WVKCl6 [P1, triclinic]; r2SCAN+U+rVV10; magnetic moment per atom: 0.00 μB per atom
MgSO4·5H2O [P-1]; GW (G0W0@r2SCAN); theoretical E_gap: 9.39 eV